formula & space group & case & functional & remark & result \\
\hline
Ta(OEt)5 adsorbed on hydroxylated α-Al2O3(0001), with 15.3 bridging OH per nm² & - & coverage 0.73 per nm², intact & r2SCAN+rVV10 & - & net Bader charge of the adsorbate -0.04 e; E$_{vac}$(after adsorption) − E$_{vac}$(before adsorption) -0.12 eV \\
substrate-free Hf$_{0.5}$Zr$_{0.5}$O$_2$ film with a thickness of 6 cation layers, cut parallel to the (010) plane of the polar Pca21 crystal & - & polar axis c, Hf and Zr in alternate planes, with 1 H2O taken up on each face per 27 Å² cell & r2SCAN+rVV10 & not checked against measurements & E$_{form}$ from bulk monoclinic P21/c and free molecular H$_2$O at 0 K 306.9 meV per cation; E$_{rel}$ of the parent crystal (reference: bulk monoclinic P21/c) 38.7 meV per cation \\
NH* + O* → OH* + N* on the mixed aluminum–rhodium-terminated (110) surface of RhAl & - & - & optB88-vdW//rev-vdW-DF2 & not checked against measurements & reaction energy with each species adsorbed separately 1.05 eV \\
amorphous In-Zn oxide (In:Zn = 2:1) & - & In atom (bonded to 6 O; 2.26 Å from the defect) at an O vacancy (charge +2; the missing O was bonded to 3 In and 1 Zn; nearest metals Zn at 1.9 Å, In at 2.3 Å, In at 2.6 Å, In at 2.7 Å and In at 3.2 Å) & LAK on r2SCAN geometries & such values missed their lab check, which had only other elements; a learned potential made the glass & QCC C_Q for In-115 250 MHz \\
clean Co(0001) surface & - & reaction MoCl5 → MoCl4* + Cl* at a full inhibitor layer of (dimethylamino)trimethylsilane (bound by SiMe3(NMe2) → SiC5H14N* + ½ H2; 2.0 per nm²), 1.47 nm² cell, gas at 10 Pa & transition-state theory on r2SCAN+rVV10 & not checked against measurements; an unconfirmed saddle; the inhibitors move aside, over an unknown barrier; the product can fall back, so it assumes a further step that takes 1 s; with estimated vibrations & log10(r$_{net}$ / s⁻¹) per site at 250 °C, competing reactions neglected -3.3; log10(r$_{net}$ / s⁻¹) per site at 400 °C, competing reactions neglected -2.6; log10(r$_{net}$ / s⁻¹) per site at 550 °C, competing reactions neglected -2.1 \\
decomposition of surface-bound CH$_2$C(O)CHC(C)O to surface-bound CHC(O)CHC(C)O and hydrogen adatom on Mo(111) & - & - & optB88-vdW//rev-vdW-DF2 & not checked against measurements & reaction energy with each species adsorbed separately 0.12 eV \\
4H-carborundum & - & N replacing C paired with P replacing C, 4H polytype, charge +1, spin 1/2, on the hexagonal site of C and the hexagonal site of C, about C1 symmetry, nucleus: C with 4 Si at 1.87 to 1.89 Å, 3.26 Å from the atom with the most spin & PBEsol on HSE06 geometries & sensitive to the k-mesh & atomic spin population (Voronoi partitioning) 0.027 electrons \\
gas-phase reaction SiCl(NMe2)3 → Si(NMe2)3 + Cl & - & - & a collision-limit estimate on PBE0-D3(BJ) & not checked against measurements & log10 of an upper bound on the high-pressure rate constant in s⁻¹ at 200 °C -36.3; log10 of an upper bound on the high-pressure rate constant in s⁻¹ at 300 °C -27.0; log10 of an upper bound on the high-pressure rate constant in s⁻¹ at 400 °C -20.4 \\
C & Fd-3m & Y on C's site, charge -1, no free-carrier scattering, 1e20 defects/cm³ & r2SCAN + T-matrix and Boltzmann transport & this method missed its lab check on dopants that give free carriers & reduction in lattice thermal conductivity at 300 K 84 %; additional thermal resistivity at 300 K 2.2 m K/kW \\
decomposition of surface-bound CCHOH to surface-bound CCHO and hydrogen adatom on Ir(111) & - & - & harmonic transition-state theory on RPBE//rev-vdW-DF2 & - & base-10 logarithm of the forward reaction rate constant in s⁻¹ at 200 °C 9.0; base-10 logarithm of the forward reaction rate constant in s⁻¹ at 300 °C 9.7; base-10 logarithm of the forward reaction rate constant in s⁻¹ at 400 °C 10.3; lg(k$_{rev}$/s⁻¹) at 300 °C, site-normalised, unit coverages 8.7 \\
H-MoSTe-on-MoSe$_2$ bilayer (AbA CbC, upper layer S-Mo-Te from the interface outward) & - & sites lettered from the bottom, anions in capitals, strained to a common lattice & DFT-LDA & not checked against measurements & VB edge position relative to E$_{vac}$ on the upper side -3.850 eV; vacuum-aligned CBM (top-side vacuum reference) -3.560 eV \\
amorphous In-Ga mixed oxide with a molar In-to-Ga ratio of 3:1 & - & O atom (bonded to 2 In and 1 Ga at 1.80 to 2.10 Å), defect-free, quenched sample 2 & HSE06 on r2SCAN geometries & such values missed their lab check; a learned potential made the glass & C_Q(¹⁷O) 5.28 MHz \\
H-covered Si(001)-2×1, strained by −1.5% in its plane & - & reaction SiH4(g) + H* → SiH3* + H2(g) (exchange with a surface group; the molecule's Si atom gives one of its own H atoms to the leaving group, and takes the surface's) at a surface Si atom, 2.29 nm² cell & transition-state theory on r2SCAN+rVV10 & not checked against measurements & log₁₀ of the rate of crossing the barrier from the gas, per free site, in s⁻¹, at p = 1 Torr and T = 400 °C -11.2; log₁₀ of the rate of crossing the barrier from the gas, per free site, in s⁻¹, at p = 1 Torr and T = 600 °C -7.2; log₁₀ of the rate of crossing the barrier from the gas, per free site, in s⁻¹, at p = 1 Torr and T = 800 °C -4.7; log₁₀ of the rate of crossing the barrier from the gas, per free site, in s⁻¹, at p = 1 Torr and T = 1000 °C -3.0 \\
magnesia & - & Na replacing Mg paired with a Mg vacancy, in the lowest form on its migration path & HSE & the pair may not be bound; a rival form or path lies close; not checked against measurements & lowest diagonal component of the elastic dipole tensor in its principal axes, for charge state -3 and a Fermi level at the valence band edge (positive if it swells the crystal) 13.5 eV; intermediate principal component of the defect elastic dipole in charge state -3, Fermi energy at the valence-band maximum, positive for a defect that expands the host 13.7 eV; elastic dipole tensor, max. principal value (q = -3, E$_F$ at VBM, > 0 for expansion) 15.7 eV \\
gaseous tert-butanol (tBuOH) & - & C atom (bonded to O and 3 C), isolated molecule & r2SCAN+rVV10 & - & carbon–oxygen bond length 1.44 Å; minimum C–C bond length 1.52 Å; upper end of the C–C bond-length range 1.53 Å \\
the reaction SiH3* → SiH2* + H* on Mo/Si-terminated tetragonal MoSi2(110) & - & - & r2SCAN+rVV10//rev-vdW-DF2 & not checked against measurements & reaction energy with each species adsorbed separately -0.34 eV \\
CH2NH adsorbed on Pt(111) & - & - & RPBE//rev-vdW-DF2 & the same calculation in rev-vdW-DF2 missed its lab check & adsorption energy ΔE$_{ads}$ (exothermic negative) -0.61 eV; E$_{form}$ (ref. CH$_4$(g), NH$_3$(g), H$_2$(g)) 1.85 eV \\
aqueous Si(OH)F$_2$-OSiH$_3$ + NH$_3$ reaction (Si–O cleavage, SiO$_2$ cluster model) & - & 3 further explicit waters, etchant at 1 mol/L, associative path & LC-ωPBE-D3(BJ)/SMD//B3LYP-D4 & this method missed its lab check; the change with temperature is unreliable & decadic logarithm of the Eyring–Polanyi rate per bond in s⁻¹ at 80 °C with etchant at 1 mol dm⁻³ 1.6 \\
gaseous 1,3-C4F6 & - & name: hexafluoro-1,3-butadiene & B2GP-PLYP-D3(BJ)//ωB97X-D3(BJ) & not checked against measurements; spin-contaminated & anion vertical electron detachment energy (VEDE) 1.77 eV \\
bare (001) surface of the monoclinic polymorph of HfO$_2$ & - & ordered monolayer of the phosphonic acid C11H25O3P (R-PO(OH)2 → RPO3H* + H*, R = undecyl, H* on a surface anion), 3.79 molecules per nm², 1 per cell & BEEF-vdW on rev-vdW-DF2 geometries & this kind of calculation missed its lab check; such changes were mostly too negative; includes a rearrangement of the surface & work function shift ΔΦ on coating (vacuum-level step, excluding band bending) -1.43 eV \\
the reaction SiH2CH3* → CH3* + SiH2* on Ru/Si-terminated CsCl-type RuSi(110) & - & - & optB88-vdW//rev-vdW-DF2 & not checked against measurements & reaction energy with each species adsorbed separately 0.94 eV \\
aqueous cleavage of the Si-H bond of SiH(SiH3)2-H (a cluster model of silicon) by acid hydrolysis with H3O⁺ & - & 3 further explicit waters, etchant at 1 mol/L, direct path with no adduct & ωB97M-V/SMD//B3LYP-D4 & this method missed its lab check; probably too high, as the hydronium must stay beside the bond & ΔG‡(25 °C, largest rise from reactants or any earlier minimum) 138.9 kJ/mol; decadic logarithm of the Eyring–Polanyi rate per bond in s⁻¹ at 25 °C with etchant at 1 mol dm⁻³ -11.5; log k$_2$ (Eyring, per bond, k$_2$ in M⁻¹ s⁻¹, 25 °C, infinite dilution) -11.5 \\
gas-phase dissociative electron attachment e⁻ + PHMe2 → PMe2 + H⁻ & - & - & PBE0-D3(BJ)//ωB97X-D3(BJ) & not checked against measurements & E$_{th}$ (thermochemical, 0 K) 2.65 eV \\
rutile TiO2 with 2 Al for Ti and 1 O vacancy in 16 formula units & - & lowest arrangement found, (100) film clamped to the lattice of RuO2, space group P1, the ideal rutile cell's axes & r2SCAN+rVV10 & not checked against measurements; the rutile cell can't hold a distortion that may lower it; undoped rutile TiO2 comes out much too soft; includes local shifts around the defects & mean polar displacement Δ_Ti along a 0.042 Å; average polar displacement of Ti along b 0.041 Å; average Ti polar off-centering along c 0.105 Å \\